one-shot HSE06 on r²SCAN+rVV10 orbitals and geometries predicts that a polar o-phase (Pca21) Hf0.5Zr0.5O2 (001) film with 6 layers of metal ions and vacuum on both sides (polar axis c, Hf and Zr in alternate planes, with 2 × (O replaced by 2 F) on each face per 26 Å² cell, faces named by its polarization as cut) (remark: not checked against measurements; the film left that phase as it relaxed, and what it became depends on the search) has a slab excess energy over the bulk crystal and isolated HF and H2O at 0 K, divided by the combined area of both faces of -1.538 J/m2 and an E_form referenced to monoclinic P21/c bulk and free molecular HF and H2O at 0 K of -356.4 meV per cation.
r2SCAN meta-GGA predicts that the N_O defect in a-In-Ga-Zn-O with a cation ratio of In:Ga:Zn = 2:1:3 (at an O site originally bonded to Zn at 1.85 Å, Zn at 2.10 Å, In at 2.15 Å) (remark: a learned potential made the glass; not checked against measurements, and a related check on crystals missed; one site in one model) has a reaction energy for filling the oxygen vacancy with ½N2 (charge state 0 → -1, Fermi level at the CBM, negative if favorable) of 1.12 eV and a reaction energy for filling the oxygen vacancy with ½N2 (charge state +2 → -1, Fermi level at the CBM, negative if favorable) of 1.59 eV.
r²SCAN+rVV10//rev-vdW-DF2 gives AlH3 adsorbed on Al-terminated theta-CuAl2(001) (remark: the same calculation in rev-vdW-DF2 missed its lab check on binding energies) a ΔG of adsorption at 200 °C and a pressure of 10 Pa, harmonic adsorbate model of -0.96 eV, a ΔG of adsorption at 300 °C and a pressure of 10 Pa, harmonic adsorbate model of -0.70 eV and a ΔG of adsorption at 400 °C and a pressure of 10 Pa, harmonic adsorbate model of -0.45 eV.
r²SCAN+rVV10//rev-vdW-DF2 gives SiIOH adsorbed on Si-terminated tetragonal WSi2(112) (remark: the same calculation in rev-vdW-DF2 missed its lab check) a formation energy relative to H2O(g), SiH4(g), HI(g) and H2(g) of -2.54 eV.
scalar-relativistic Hartree-Fock gives a single gas-phase pair of neutral Cl and Ir atoms (lowest electronic state found, relative to the separate atoms) (remark: not checked against measurements) an interaction energy ΔE_int at 0.3 Å of 7621.8 eV, an interaction energy ΔE_int at 0.35 Å of 5109.7 eV, an interaction energy ΔE_int at 0.4 Å of 3536.9 eV, an interaction energy ΔE_int at 0.45 Å of 2494.6 eV, an interaction energy ΔE_int at 0.5 Å of 1797.0 eV and an interaction energy ΔE_int at 0.6 Å of 996.9 eV.
harmonic transition-state theory on rev-vdW-DF2 predicts that the reaction H2O2* → OOH* + H* on Rh(111) (remark: this method missed its lab check on barriers; only an estimate, as no saddle converged; further bonds break past the saddle) has a decadic logarithm of the forward rate coefficient in s⁻¹ at 200 °C of 9.1, a decadic logarithm of the forward rate coefficient in s⁻¹ at 300 °C of 9.6, a decadic logarithm of the forward rate coefficient in s⁻¹ at 400 °C of 10.0 and a common logarithm of the reaction probability per molecule striking the surface from the gas at 300 °C of -0.7.
rev-vdW-DF2 predicts that MoF4 adsorbed on the Si-terminated (112) surface of tetragonal MoSi2 (remark: some starts fell apart, so it may be short-lived) has a ΔZPVE on adsorption of 0.05 eV, a q_Bader(ads) of -1.24 e, a ΔΦ (after minus before adsorption) at one adsorbate per 1.24 nm² of 0.39 eV and a harmonic ν_max of the adsorbate of 644 cm⁻¹.
r²SCAN with semicore states predicts that an O atom (bonded to 2 Ga and 1 Zn at 1.88 to 2.09 Å) in amorphous InGaZnO4 (cooled at 270 K/ps) (defect-free, quenched sample 4) (remark: such values missed their lab check; a learned potential made the glass) has a nuclear quadrupole coupling constant C_Q of ¹⁷O of -3.87 MHz.
RPBE + transition-state theory with r²SCAN vibrations gives TiSi2 (space group Fddd) (stoichiometric crystal, with a the shortest axis and c the longest) (remark: the same calculation in r2SCAN missed its lab check on diffusion in compounds; leaves out a mechanism that could be faster; a lower path may exist) an activation energy for net-transport (non-tracer) diffusion of Ti along the c axis at 300 °C of 4.72 eV, a log₁₀ of the c-axis Ti diffusivity for net mass transport (not the tracer diffusivity) in cm²/s at 100 °C of -62.4, a log₁₀ of the c-axis Ti diffusivity for net mass transport (not the tracer diffusivity) in cm²/s at 300 °C of -40.2 and a log₁₀ of the c-axis Ti diffusivity for net mass transport (not the tracer diffusivity) in cm²/s at 400 °C of -34.1.
RPBE predicts that Rh2As (space group Fm-3m) (remark: not checked against measurements) has a square of the Drude plasma energy, (ħω_p)² of 35.1 eV².
transition-state theory with Eckart tunneling on CCSD(T)//ωB97X-D3(BJ) gives the formation of MoCl3 and CH3Cl from MoCl4 and CH3 via gas-phase abstraction (remark: not checked against measurements; its basis overbinds saddles with such heavy atoms, so the barrier is probably too low) a log10 of the high-pressure-limit rate constant (cm³ molecule⁻¹ s⁻¹) at 100 °C of -18.2, a log10 of the high-pressure-limit rate constant (cm³ molecule⁻¹ s⁻¹) at 200 °C of -16.9, a log10 of the high-pressure-limit rate constant (cm³ molecule⁻¹ s⁻¹) at 300 °C of -16.1 and a log10 of the high-pressure-limit rate constant (cm³ molecule⁻¹ s⁻¹) at 400 °C of -15.5.
HSE06 hybrid DFT predicts that an Al-for-Hf substitution in ferroelectric orthorhombic HfO2 (charge 0, spin 1/2, about C1 symmetry, nucleus: O with 3 Hf at 2.02 to 2.10 Å, 2.8 Å from the atom with the most spin) (remark: a lower, rearranged state exists; the electron may be partly the host's own) has an isotropic hyperfine parameter a for ¹⁷O of -3.37 MHz, a ¹⁷O dipolar hyperfine coupling T (A∥ = a_iso + 2T) of -3.04 MHz, a quadrupolar coupling constant χ of oxygen-17 of -1.04 MHz, an EFG asymmetry parameter η of 0.80, a Voronoi spin population of the atom of 0.015 electrons and a N_s↑ − N_s↓ in the atom's PAW sphere of 0.001 electrons.